Computed values

rhombohedral Tl2ScInBr6 in R-3, No. 148 was studied in r2SCAN+rVV10, where its mean Bader effective charge QB of Tl equals 0.72 e, its mean Bader effective charge QB of Sc equals 1.91 e, its mean Bader effective charge QB of In equals 0.76 e and its mean Bader effective charge QB of Br equals -0.69 e.
Experiment gives CoGa2O4 (spinel, Fd-3m) a refractive index of 2.212 (single crystal, at 300 nm, ellipsometry). inverse spinel cobalt gallate in Imma, No. 74 was studied in r2SCAN+U shifted to the HSE06 gap, where its refractive index for 589 nm light polarised parallel to the a-axis equals 1.98, its nb(589 nm) equals 2.00 and its refractive index for 589 nm light polarised parallel to the c-axis equals 1.98.
orthorhombic NiPd6Au2 in Fmmm, No. 69 was studied in DFT (r2SCAN), where its Ni–Au nearest-neighbor distance equals 2.74 Å, its Pd–Au nearest-neighbor distance equals 2.74 Å and its shortest Pd–Pd bond length equals 2.75 Å.
Within DFT (r2SCAN), the 119Sn Mössbauer spectrum of tetragonal Pd2PtSn in P4/mmm, No. 123 is found to have a Sn isomer shift δ (vs. CaSnO3 or SnO2) of 1.62 mm/s, a Sn Mössbauer ΔEQ of -0.04 mm/s, an electric field gradient (EFG) Vzz at tin nuclei of 0.53 ×10²¹ V/m² and a ηQ(Sn) of 0.00.
orthorhombic C8H4BrNO3 in Pna21, No. 33 was studied in hybrid DFT (HSE06), where its calculated band gap equals 3.6 eV.
Within DFT (r2SCAN), NbVW in P4/nmm is found to have a magnitude of the V quadrupole coupling constant of 1.37 MHz, a maximum vanadium nuclear quadrupole resonance (NQR) frequency of 0.294 MHz, an electric field gradient (EFG) Vzz at tungsten nuclei of 3.57 ×10²¹ V/m² and a ηQ(W) of 0.00.
hexagonal NbTe2 (niobium(IV) telluride) in P63/mmc, No. 194 was studied in r2SCAN+rVV10, where its imaginary dielectric function ε2 (interband only) at 0.5 eV equals 4.1, its imaginary dielectric function ε2 (interband only) at 0.75 eV equals 11, its imaginary dielectric function ε2 (interband only) at 1 eV equals 7.2, its imaginary dielectric function ε2 (interband only) at 1.25 eV equals 7.6, its imaginary dielectric function ε2 (interband only) at 1.5 eV equals 7.2 and its imaginary dielectric function ε2 (interband only) at 2 eV equals 7.8.
Within DFT (r2SCAN), orthorhombic Hf2Mo3Al4 in Fmmm, No. 69 is found to have an electric field gradient (EFG) Vzz at hafnium nuclei of 3.82 ×10²¹ V/m², a ηQ(Hf) of 0.35, a magnitude of the Hf quadrupole coupling constant of 312 MHz, a maximum hafnium nuclear quadrupole resonance (NQR) frequency of 65.9 MHz, an electric field gradient (EFG) Vzz at aluminum nuclei of -2.48 ×10²¹ V/m² and a ηQ(Al) of 0.47.
rhombohedral AcCr3(BO3)4 in R32, No. 155 was studied in r2SCAN+U, where its Cr 3d orbital occupancy per atom equals 4.0, its occupied Cr 3d band centre relative to the VBM equals -2.07 eV, its Ac 6d orbital occupancy per atom equals 1.0, its occupied Ac 6d band centre relative to the VBM equals -3.82 eV, its Ac 5f orbital occupancy per atom equals 0.4 and its occupied Ac 5f band centre relative to the VBM equals -3.38 eV.
tetragonal PbVF5 in I4/m, No. 87 was studied in r2SCAN+U, where its conduction-band effective mass along c equals 3.4 m_0.
triclinic C26H38Ge2N4 in P-1, No. 2 was studied in r2SCAN+rVV10, where its Ge 4p orbital occupancy per atom equals 1.7, its occupied Ge 4p band centre relative to the VBM equals -2.30 eV, its C 2p orbital occupancy per atom equals 2.9 and its occupied C 2p band centre relative to the VBM equals -5.50 eV.
monoclinic Ca2PdAu in P21/m, No. 11 was studied in DFT (r2SCAN), where its density of states at the Fermi level equals 0.35 per eV per atom.
Within r2SCAN+U, tetragonal Cs3VOF5 in I4mm, No. 107 is found to have an average spin moment per V atom including induced moments of 1 Bohr magnetons.
Within DFT (r2SCAN), monoclinic CsK2(CO3)2 in C2/m, No. 12 is found to have a magnetisation μ0M of 0.058 T and a spin polarization at EF of -100 %.
tetragonal Sr2TaMoO6 in I4/m, No. 87 was studied in hybrid DFT (HSE06), where its calculated minimum direct energy gap equals 2.37 eV.
Within DFT (r2SCAN), monoclinic BaCO3 (barium carbonate) in C2/c, No. 15 is found to have a mean Bader effective charge QB of Ba of 1.69 e, a mean Bader effective charge QB of C of 2.33 e and a mean Bader effective charge QB of O of -1.34 e.
Within DFT (r2SCAN), cubic TiRuIrGa in F-43m, No. 216 is found to have an E_above_hull of 0.0 meV per atom, a cohesive energy of the solid of 6.12 eV per atom, a calculated density of 12.19 g/cm^3 and a formation energy E_f calculated with spin–orbit coupling (SOC) of -0.873 eV per atom.
Within r2SCAN+rVV10 shifted to the HSE06 gap, CdAlCl4 in P-1 is found to have a real part of the refractive index at 589 nm with the electric field 48° off the a axis of 1.81, a n(589 nm) at 18° from the b axis of 1.82 and a refractive index at 589 nm for light polarized nearly perpendicular to the ab plane of 1.95.
monoclinic Ba2LaYSe4 in P2/m, No. 10 was studied in r2SCAN+rVV10, where its reflectivity for light of wavelength 450 nm equals 10 %, its reflectivity for light of wavelength 550 nm equals 5 %, its reflectivity for light of wavelength 633 nm equals 10 % and its reflectivity for light of wavelength 650 nm equals 11 %.
triclinic C16H26B2N2O8 in P1, No. 1 was studied in r2SCAN + SOC, where its valence-band spin-splitting energy equals 0.00 meV and its spin splitting ΔCB equals 0.00 meV.
The 99Ru Mössbauer spectrum of triclinic C14H8N2O9Ru3 in P-1, No. 2 was studied in r2SCAN+rVV10, where its average Mössbauer isomer shift (IS) referenced to ruthenium metal equals -0.07 mm/s.
Within DFT (r2SCAN), tetragonal CaLa2Ag3 in P4/mmm, No. 123 is found to have a partial DOS of Ca 3d states at EF per eV and Ca atom of 0.46, a partial DOS of La 5d states at EF per eV and La atom of 1.31, a partial DOS of La 4f states at EF per eV and La atom of 0.13 and a partial DOS of Ag 4d states at EF per eV and Ag atom of 0.068.
Within DFT (r2SCAN), rhombohedral Zr2FeZn3 in R-3m, No. 166 is found to have a formation enthalpy of -0.3 eV per atom.
Within DFT (r2SCAN), hexagonal Zr5GaSi3 in P63/mcm, No. 193 is found to have a ħω_p of 2.86 eV, a root-mean-square Fermi velocity of 3.08 ×10⁵ m/s, a resistivity–mean free path product (ρλ) of 20.7 ×10⁻¹⁶ Ω m², a smallest intraband plasma frequency of 2.11 eV, a max. plasma freq. of 3.96 eV and a figure of merit ρλ along the optimal transport axis of 11.8 ×10⁻¹⁶ Ω m².
Within r2SCAN shifted to the HSE06 gap + SOC, orthorhombic Pb3CdCl8 in C222, No. 21 is found to have a calculated absorption onset relative to the band gap of 0.01 eV, an absorption threshold for vertical transitions at α = 10 μm⁻¹ of 3.94 eV, an α_dir(589 nm) of 0.00 per μm and an ideal PCE at 0.5 μm absorber thickness (direct transitions only) of 7.9 %.
orthorhombic Sc3CoC4 in Immm, No. 71 was studied in DFT (r2SCAN), where its Sc 3d orbital occupancy per atom equals 1.8, its DOS-weighted average of E − EF over occupied Sc 3d states equals -2.99 eV, its Co 3d orbital occupancy per atom equals 7.7, its DOS-weighted average of E − EF over occupied Co 3d states equals -2.04 eV, its C 2p orbital occupancy per atom equals 3.3 and its DOS-weighted average of E − EF over occupied C 2p states equals -4.39 eV.
Within r2SCAN+rVV10, monoclinic La4SiTe3 in P2/c, No. 13 is found to have a La–Si nearest-neighbor distance of 3.01 Å and a La–Te nearest-neighbor distance of 3.20 Å.
Within r2SCAN+U, tetragonal K2NaMnF6 in I4/mmm, No. 139 is found to have a K/G of 2.26, a speed of longitudinal sound waves of 5.00 km/s, a shear wave velocity of 2.64 km/s, a mean sound velocity vm of 2.95 km/s, a TD of 363 K and a glass limit of κ_lat of 0.97 W/m-K.
epsilon-FeSi in P213 was studied in DFT (r2SCAN), where its electric field gradient (EFG) Vzz at iron nuclei equals -2.43 ×10²¹ V/m², its ηQ(Fe) equals 0.61, its electric field gradient (EFG) Vzz at silicon nuclei equals -3.28 ×10²¹ V/m² and its ηQ(Si) equals 0.30.
tetragonal ordered Ag3In0.5Ga0.5 in P4/mmm, No. 123 was studied in DFT (r2SCAN), where its unscreened Drude plasma energy equals 8.17 eV, its lowest of the three principal unscreened plasma energies equals 8.10 eV, its quasi-static Q_LSPR (−ε1/ε2) at 633 nm equals 3.2, its opaque-surface solar absorptance α_sol equals 15 %, its T_lum (film thickness 10 nm) equals 41 % and its hyperbolic window width equals 0.00 eV.
Within r2SCAN shifted to the HSE06 gap, CuV(PO4)2 in P21/m is found to have a calculated absorption onset relative to the band gap of 0.04 eV, an absorption threshold for vertical transitions at α = 10 μm⁻¹ of 3.33 eV, an α_dir(589 nm) of 0.00 per μm and an ideal PCE at 0.5 μm absorber thickness (direct transitions only) of 7.4 %.
Within DFT (r2SCAN), tetragonal VW6Mo in P4/mmm, No. 123 is found to have a CIE 1976 lightness of 79, a CIELAB a* of 1, a b* value of 2 and a chroma (C*ab) of 3.